With rev-vdW-DF2, we obtain for the band of the Ge-Cl stretch of Cl bonded to Ge (one mode per cell) at the reacting site before the step H* + Cl* → HCl(g) (at neighbouring atoms of two dimers in one row (Si-H and Ge-Cl)) on otherwise clean Si(001)-2×1 (2.4 nm² cell) a harm. freq. of 351 cm-1.

Calculations on the gas-phase dissociative ionization e⁻ + GeH3(OiPr) → GeH3 + OiPr⁺ (rearranged) + 2 e⁻ with B2GP-PLYP-D3(BJ)//ωB97X-D3(BJ) (remark: not checked against measurements) yield a thermochemical reaction threshold ΔE(0 K) of 9.42 eV.

Calculations on an O atom (bonded to 1 In, 1 Ga and 1 Zn; 2.65 Å from the defect) at interstitial H (charge -1; as a hydroxyl; nearest metals Zn at 2.4 Å, In at 2.5 Å, In at 2.5 Å, In at 2.6 Å and Ga at 2.9 Å) in amorphous InGaZnO4 of low density (5.53 g/cm³) with r2SCAN meta-GGA (remark: not checked against measurements; a learned potential made the glass; it may ionize in a larger cell; metals trap two of the electrons, and in HSE06 such forms are almost never as stable as charge +1; without the cell's charged background, about 0.2 eV higher per unit of positive charge; with the core hole its sign may differ) yield an O 1s binding energy shift in the initial-state approximation, relative to the O mean in the pristine film of -0.55 eV and an initial-state ΔBE(O 1s) vs. the same atom without the defect of -0.02 eV.

With PBEsol ΔSCF on r2SCAN+rVV10 geometries, we obtain for a C atom (bonded to 2 H, N and C; one of 3 alike) of intact adsorbed NEt3 on clean (100)-oriented TiN surface (adsorbed at a surface density of 0.86 × 10¹⁴ per cm²) (remark: not checked against measurements; the hole is probably overscreened in this small cell) a core-level C 1s binding-energy shift (relative to C bonded to 2 H, N and C in gaseous NEt3, after adding the adsorbate-free surface's work function) of -1.15 eV.

With HSE06 hybrid DFT, we obtain for the vacancy–H complex (V_Al–H_i) in α-Al2O3 [R-3c] (charge 0, spin 1, about C1 symmetry, nucleus: O with 3 Al at 1.87 to 1.99 Å, with the most spin) (remark: the ground state is unsure) a principal component of A(¹⁷O) with the smallest absolute value of 35.6 MHz, a ¹⁷O principal hyperfine coupling constant (middle by magnitude) of 35.7 MHz, a ¹⁷O HFC principal value Aii (greatest in magnitude) of -151 MHz and a core-polarisation term of the isotropic ¹⁷O HFCC of 52.0 MHz.

With PBEsol on rescaled r2SCAN geometries, we obtain for an unsupported (111) film with a thickness of 0.46 nm, made of Mo3Si [Pm-3n] (7 atomic planes, both outermost planes Si, [1-21] transport at 300 K) (remark: not checked against measurements) a width-normalised ballistic conductance for a chemical potential shift of -0.2 eV of 1.24 G₀/nm, a width-normalised ballistic conductance for a chemical potential shift of -0.1 eV of 1.99 G₀/nm, a width-normalised ballistic conductance for a chemical potential shift of +0.1 eV of 2.56 G₀/nm and a width-normalised ballistic conductance for a chemical potential shift of +0.2 eV of 1.76 G₀/nm.

Calculations on Cl on Se's site in free-standing monolayer 1T-PtSe2 with HSE06 hybrid DFT (remark: such values missed their lab check) yield a (1+/0) level relative to the valence band maximum of 0.89 eV, a (1+/0) level's depth below the conduction band minimum of 1.09 eV, an ε(+1/0) vs. vacuum of -5.24 eV, a (0/1-) level relative to the valence band maximum of 1.83 eV, a (0/1-) level's depth below the conduction band minimum of 0.14 eV and an ε(0/-1) vs. vacuum of -4.30 eV.

Calculations on 2H-WSe2 (P63/mmc) with As on 6.25% of the Se sites (2.0×10²¹ cm⁻³) (bulk layered crystal, periodic array of neutral dopants, at the undoped r2SCAN+rVV10 lattice, no spin-orbit coupling) with HSE06 on r2SCAN+rVV10 geometries (remark: not checked against measurements) yield a number of free holes contributed by each dopant atom of 1 and a theoretical band gap of the pristine host of 1.496 eV.

With LAK on r2SCAN geometries, we obtain for 3C-SiC (space group F-43m) doped with 1.5×10²¹ cm⁻³ Ga occupying 3.12% of the Si sites (periodically doped with neutral impurities, r2SCAN cell parameters from before doping, excluding SOC) (remark: not checked against measurements) an E_VBM − EF of the pure host at equal hole concentration with a homogeneous compensating background charge of 0.162 eV.

Calculations on the CH3N adsorbate on the mixed molybdenum/nitrogen termination of beta-Mo2N(001) with RPBE//rev-vdW-DF2 (remark: the same calculation in rev-vdW-DF2 missed its lab check) yield a ΔE_form with CH4, NH3 and H2 gases as the energy reference of 0.93 eV.

With r2SCAN-D4//ωB97X-D3(BJ), we obtain for the gas-phase electron-impact dissociative ionization e + GeH3I → GeH3⁺ + I + 2e (remark: not checked against measurements) a thermochemical reaction threshold ΔE(0 K) of 10.94 eV.

Calculations on the gas-phase ion-pair formation e⁻ + NH2I → NHI⁺ + H⁻ + e⁻ with ωB97M-V//ωB97X-D3(BJ) (remark: not checked against measurements; a ground state's spin is unsure) yield a thermochemical reaction threshold ΔE(0 K) of 12.87 eV.

With CCSD(T)//ωB97X-D3(BJ), we obtain for gaseous Sc(OH) (name: hydroxoscandium) (remark: not checked against measurements) an IE_ad of 6.56 eV, an EA_v of 0.22 eV, an adiabatic electron affinity of 0.39 eV and a vertical detachment energy of the anion of 0.57 eV.

Calculations on gaseous CrCl3 (name: chromium trichloride) with CCSD(T)//ωB97X-D3(BJ) (remark: not checked against measurements; a large triples correction) yield a vertical ionization energy of 10.32 eV and an IE_ad of 10.05 eV.

Calculations on the reaction Si-H* + SiH2Cl2 → Si-SiH2Cl* + HCl (ligand exchange on a hydrogen-ended surface) on dimerized Si0.5Ge0.5(100)-2×1 with one H adsorbed at each end of every dimer (1.22 nm² surface cell) with RPBE//r2SCAN+rVV10 (remark: not checked against measurements; one random arrangement of the alloy) yield a pre-reaction adsorption energy, negative when bound of 0.27 eV, an energy change on going from the separated reactants to the separated products of 0.80 eV, an E_rxn with the gaseous product still adsorbed, relative to the separated reactants of 1.12 eV and a desorption energy of the gaseous product of -0.33 eV.

Calculations on the second transition state in the aqueous cleavage of the Si-N bond of Si(CH3)3-NHSiH3 (a cluster model of SiCN) by acid hydrolysis with H3O⁺ (3 further explicit waters, etchant at 1 mol/L, associative path; at this point: Si-N breaks) with B3LYP-D4/C-PCM yield a r(Si–N_leaving) of 2.570 Å and an absolute value of the imaginary frequency of 63 cm-1.